A nanosheet of molybdenum(IV) telluride (MoTe2) (two layers, turned 180°, Te over Mo) was studied in DFT-PBE, where its ionization energy equals 4.83 eV.
A nanosheet of indium(II) sulfide (InS) was studied in PBE+D3(BJ), where its ionization energy equals 6.41 eV.
Within r²SCAN+D3(BJ), a nanosheet of magnesium diiodide (MgI2) (two layers, turned 180°, I over I) is found to have an ionization energy of 6.66 eV.
Within PBE+D3(BJ), a nanosheet of hafnium(IV) selenide (HfSe2) (two layers, turned 180°, Se over a deeper Se) (remark: doubtful) is found to have an ionization energy of 5.39 eV.
A nanosheet of tungsten telluride (WTe2) (two layers, parallel, Te over Te) was studied in DFT-PBEsol, where its ionization energy equals 4.75 eV.
A nanosheet of WSSe (two layers, parallel, S over W) was studied in r²SCAN+D3(BJ)+SOC (remark: doubtful), where its ionization energy equals 4.44 eV.
Within DFT (LDA), a nanosheet of molybdenum(IV) sulfide (MoS2) (two layers, parallel, S over a hollow) (remark: doubtful) is found to have an ionization energy of 5.53 eV.
A nanosheet of ordered In0.5Ga0.5Se (two layers, parallel, Se over a hollow) was studied in r²SCAN+D3(BJ) (remark: doubtful), where its ionization energy equals 6.04 eV.
A sheet of Bi2SeTe2 (two layers, turned 180°, Te over Bi) was studied in DFT (LDA) (remark: doubtful), where its ionization energy equals 5.30 eV.
A nanosheet of bismuth trisulfide (Bi2S3) (two layers, parallel, S over a deeper S) was studied in DFT (LDA), where its ionization energy equals 6.24 eV.
A sheet of BiAsSe2Te (two layers, parallel, Te over Se) was studied in DFT (LDA) (remark: doubtful), where its ionization energy equals 5.72 eV.
A nanosheet of WSTe (two layers, parallel, S over W) was studied in DFT (LDA) (remark: doubtful), where its ionization energy equals 3.44 eV.
Within vdW-DF-cx, a nanosheet of gallium(II) selenide (GaSe) (two layers, turned 180°, Se over Ga) is found to have an ionization energy of 5.46 eV.
Within HSE06@PBE, a nanosheet of ordered In0.5Ga0.5Te (remark: doubtful) is found to have an ionization energy of 5.65 eV.
Within PBE+D4, a sheet of Bi2Se3 (two layers, turned 180°, Se over Bi) is found to have an ionization energy of 5.60 eV.
A nanosheet of AsSbSe2Te was studied in HSE06@PBE (remark: doubtful), where its ionization energy equals 5.66 eV.